Computed values

Cs4MnW4Tc3O18F6 (space group P1); r2SCAN+U; volume per atom: 15.7 Å³ per atom
Pd3AgGe (space group P4/nmm); PET-MAD, harmonic, on a structure that the potential relaxed and DFT didn't; MLIP-predicted lowest ω_opt(Γ) (< 0 if imaginary): 66 cm^-1; ML-potential frequency of the top Gamma-point phonon excluding the LO shift: 249 cm^-1; MLIP-predicted frequency of the softest cell-doubling mode (negative for an unstable mode): 33 cm^-1; most negative phonon frequency (MLIP, 0 if no imaginary modes): 0 cm^-1; MLIP maximum phonon frequency: 249 cm^-1; first moment of the normalised phonon DOS from a machine-learned potential: 142 cm^-1
ErNi2ScO5 (space group P2/c); HSE06 hybrid DFT; E_form: -2.71 eV per atom
MoPdAg2 (space group P2_1/m); r2SCAN meta-GGA; mass density: 10.66 g/cc; signed distance to the hull of all other phases (positive above): 35 meV per atom; cohesive energy (E_coh): 3.89 eV per atom; DOS at the Fermi level: 0.31 per eV per atom
(101)-oriented Nb4V3Mn11 surface (space group P4/mmm); DFT (PBEsol); surface formation energy: 2.97 J m-2
MnOs2O6 (space group C2/m); r2SCAN meta-GGA; magnetic moment: 0.00 μB/atom
ordered Sr0.4Ca0.6O (space group P2_1/m); r2SCAN meta-GGA; calculated lowest direct bandgap: 3.93 eV
Mn2As (space group P4/nmm); r2SCAN+rVV10; E_form: -0.38 eV per atom
ordered Ni3CuGe3.5Si0.5 (space group Pm); r2SCAN+rVV10; magnetic moment: 0.00 μB/atom
ZnGa2SiN4 (space group Cmc2_1); r2SCAN meta-GGA; E_form: -0.78 eV per atom
(10-11)-oriented boron trioxide-I surface; r2SCAN meta-GGA; ionization potential: 8.48 eV
Heusler Co2FeSi; r2SCAN+rVV10; volume per atom: 10.9 Å³ per atom
Sr2Fe3PoO6 (space group P4_2/mmc); r2SCAN meta-GGA; volume per atom: 19.8 Å³ per atom
(110)-oriented ZrTaN3 surface (space group Pnma); r2SCAN meta-GGA; surface formation energy: 0.83 J m-2
Fe2RuPdP4 (space group P63/mmc); r2SCAN+rVV10; maximum magnetic moment on an individual atom: 1.41 μB; saturation magnetization: 0.00 T; absolute spin polarisation at the Fermi level: 0.00 %; E(lowest non-FM order) − E(FM): -34 meV per magnetic atom
(21-30)-oriented Fe2CoSb3 surface (space group P6_3/mmc); r2SCAN meta-GGA; surface formation energy: 1.04 J m-2